DFT results

We ran r2SCAN+rVV10 on the band of the O-H stretch of hydrogen-bonded OH bonded to Si (the 2nd highest in wavenumber of 3 such; one mode per cell) at the reacting site after the step O-H* + Hf(NEtMe)4 → O-Hf(NEtMe)3* + HNEtMe on amorphous SiO2 surface model (OH coverage = 4.1 nm⁻²) (slab model with a cell area of 1.5 nm²) (remark: one small patch, and a learned potential made the glass; the product may have lower forms) and found that its d_avg of the bonds involved in the stretching mode is 0.983 angstrom, its longitudinal interatomic force constant (Cartesian IFC) of the bond is 39.1 eV/Å² and its hydrogen-bonded H···O separation is 1.65 angstrom.
We ran rev-vdW-DF2 on the band of the O-H stretch of OH bonded to Ge (one mode per cell) at the reacting site after the step H2O(g) → OH* + H* (at the two atoms of one dimer (bare Ge and bare Ge)) on otherwise H-terminated Si(001)-2×1 (slab model with a cell area of 2.4 nm²) (remark: the product may have lower forms) and found that its d_avg of the bonds involved in the stretching mode is 0.974 angstrom.